First-principles data

| compound | symmetry | system | method | density of states N(E) averaged over approximately EF ± 0.2 eV [states/eV per atom] |
|---|---|---|---|---|
| trigonal Sc₆O | P3̄1m, No. 162 | at 2 GPa | DFT-HSE06 | 1.053 |